According to PBE, WMoN2 (P3m1) (-2% biaxial strain in the (0001) plane) has an average DOS within approximately ±0.4 eV of the Fermi level of 0.382 states/eV per atom.

At the PBEsol level, a V_Nb^× center in TaNbRu6 (P4/mmm) (32-site supercell) shows an average DOS within approximately ±0.4 eV of the Fermi level of 1.172 states/eV per atom.